{"formula": "Ta6Ru5Rh", "sg": "C2/m", "xc": "DFT-PBEsol", "Debye temperature ΘD from the average sound velocity [K]": 337.2}